{"formula": "Cu at the Σ5 (210)[001] symmetric tilt grain boundary in fcc Ir", "case": "substituting for Ir, 6.05 solute atoms per nm²", "xc": "r2SCAN", "minimum Cu-Ir distance [Å]": 2.57, "Bader charge q_B of the Cu impurity [e]": 0.37, "dilation normal to the GB plane relative to the clean GB [Å]": -0.13}